Formula & Space group & Case & Functional & Remark & Lowest optical-branch frequency at the BZ center (negative for an imaginary mode) [cm-1] \\
\hline
Sr$_3$NBi & No. 221 & - & DFT (r2SCAN) & - & 71.66 \\
ordered GaTe$_{0.5}$Se$_{0.5}$ & No. 187 & - & PBEsol+D3(BJ) & - & 23.74 \\
ordered PbS$_{0.4}$Se$_{0.6}$ & No. 12 & - & MACE-MPA-0 (machine-learned potential) & - & 18.01 \\
Mg$_3$Bi$_2$S$_2$Cl$_8$ & No. 12 & - & PET-OMAD-S+D3(BJ) (machine-learned potential) & - & -46.56 \\
GaAlAs2 & R3m & on the lattice of GaAlP2 & PET-OMat-S (machine-learned potential) & - & 42.58 \\
ordered AlAs$_{0.5}$Sb$_{0.5}$ & No. 160 & - & DFT (PBE) & - & 60.23 \\
CdCl2-type CoCl$_2$ & No. 166 & +0.8% uniaxial strain along [11-20] & vdW-DF-C09 & - & 164.9 \\
Pb5STe4 & I4/mmm & - & GFN1-xTB (tight binding) & - & -182.5 \\
cubic perovskite PbSnO$_3$ & - & - & SevenNet-l3i5 (machine-learned potential) & - & -109.6 \\
K$_4$CdP$_2$ (potassium cadmium phosphide) & No. 166 & - & DFT-LDA & - & 51.98 \\
TiReSi (titanium rhenium silicide) & No. 189 & +2% uniaxial strain along [0001] & SevenNet-l3i5 (machine-learned potential) & - & 82.74 \\
Bi$_2$S$_3$ (bismuth sulfide) & - & two-dimensional (2D) nanosheet, +1% biaxial strain in its plane & PET-OMat-S (machine-learned potential) & - & 38.17 \\
B$_2$NAs & No. 160 & on the lattice of B2NP & DFT (PBEsol) & - & 203.8 \\
PdAu2Sn & Fm-3m & - & PET-OMat-S (machine-learned potential) & - & 82.23 \\
Ge7Sn & P3m1 & - & DFT (PBE) & - & 37.98 \\
ordered W$_{0.5}$Mo$_{0.5}$Se$_2$ & - & two-dimensional (2D) nanosheet, +1.6% uniaxial strain along a shortest lattice vector & GFN1-xTB (tight binding) & - & 86.31 \\
NbP & I41md & at 6 GPa & PET-OMAD-S+D3(BJ) (machine-learned potential) & - & 187.2 \\
FeSi-type RuSi & No. 198 & +3% uniaxial strain along [111] & PET-OMat-S (machine-learned potential) & - & 133.4 \\
In8Se5S3 & Pm & - & PET-OMat-S+D3(BJ) (machine-learned potential) & - & 18.54 \\
intermetallic GaPt$_7$ & No. 225 & - & GFN1-xTB (tight binding) & - & 67.47 \\
Pb$_2$SnTiO$_6$ (lead tin titanium oxide) & No. 160 & - & MACE-MPA-0 (machine-learned potential) & - & -99.08 \\
YCoTeSe & P3m1 & - & PET-OMat-S (machine-learned potential) & doubtful: it relaxed to a cell whose proportions differ from the given one's by over 8% & 66.69 \\
In$_2$GaN$_2$As & No. 44 & - & DFT (PBEsol) & - & 86.88 \\
Ge$_2$C & No. 164 & - & DFT (PBE) & - & 67.10 \\